crystal & symmetry & case & method & remark & magnetization M [μB/atom] \\
\hline
RhCo3Ni2Cu6 & I4/mmm & - & HISS & - & 0.83 \\
Pu2Ir & P-62m & - & hybrid DFT (HSE06) & - & 3.71 \\
cubic NpAs (neptunium arsenide) & Fm-3m & - & HISS & - & 1.83 \\
tetragonal MnFe$_3$Ni$_{12}$ & P4/mmm & +1% uniaxial deformation along [110] & DFT (r2SCAN) & - & 1.35 \\
trigonal Ag$_2$CrO$_2$ & P-3m1 & uud state & TASK & - & 0.18 \\
hexagonal ReCoGe & P-62m & fixed MnCoGe cell & DFT (LDA) & - & 0.00 \\
monoclinic MnPtS$_4$ & C2/m & - & rev-vdW-DF2 & - & 0.47 \\
tetragonal Ti$_2$MnFeCu$_2$Al$_2$ & P-4m2 & - & DFT-PBEsol & - & 0.02 \\
tetragonal Hf$_4$V$_5$ & I4/mmm & - & r2SCAN-L & - & 0.78 \\
trigonal Pu$_2$O$_3$ (plutonium(III) oxide) & P-3m1 & - & TM & - & 2.00 \\
AuCu3-type uranium trialuminide & - & - & HSEsol & not the ground state & 0.69 \\
tetragonal CrPt$_4$Ni$_3$ & I4/mmm & -3.6% uniaxial deformation along [001] & DFT-PBEsol & - & 0.42 \\
monoclinic MnFeCo$_3$Ni$_3$ & C2/m & - & DFT (r2SCAN) & - & 1.69 \\
cubic MnCo$_7$ & Fm-3m & pressurized to 6 GPa & DFT (r2SCAN) & - & 1.96 \\
L12 Fe$_3$Ga & - & ferromagnetic alignment & hybrid DFT (HSE06) & - & 1.95 \\
MnNi2As & P4/mmm & - & DFT (r2SCAN) & - & 0.08 \\
SrVFeP2 & I-4m2 & - & DFT (r2SCAN) & doubtful & 0.20 \\
monoclinic CrPt$_5$ & Pm & +1.2% uniaxial deformation along [010] & hybrid DFT (HSE06) & - & 0.00 \\
tetragonal TlCoF$_3$ & P4/mmm & - & DFT (LDA) & - & 0.00 \\
tetragonal FeAu$_9$Zn$_2$ & P4/mmm & - & DFT (r2SCAN) & - & 0.28 \\
tetragonal FePt$_2$Ga & P4/mmm & - & DFT-PBEsol & - & 0.78 \\
tetragonal LuFe$_{10}$P$_2$ & P4/nmm & - & DFT-PBE & - & 1.51 \\
tetragonal Ni$_5$Mn$_2$Sb & I4/mmm & - & DFT-PBEsol & - & 0.00 \\
orthorhombic Al5IrNiCo2Ru & No. 38 & - & SOGGA & - & 0.00 \\